PET-OMat-S (machine-learned potential) gives a two-dimensional crystal of WSeS (remark: doubtful: the cell and its end members may not have kept one structure) a mixing enthalpy ΔH_mix with respect to WSe2 and WS2 in the same 2D structure of -3.717 meV/atom.